DFT results

Compound & Symmetry & Case & Method & Work function [eV] \\
\hline
Lu3Se2S2 & C2/m & (001) surface & r²SCAN+rVV10 & 3.52 \\